one-shot HSE06 on r2SCAN+rVV10 orbitals and geometries run on a free-standing (001) film of 6 cation layers cut from monoclinic (P21/c) ZrO2, 2×1 cell, bare, doped with 1 Sn for Zr per 54 Å² cell, dopants in the second cation layer (remark: not checked against measurements) finished: solution energy (taking up rutile SnO2 and giving off monoclinic ZrO2) = 0.316 eV per Sn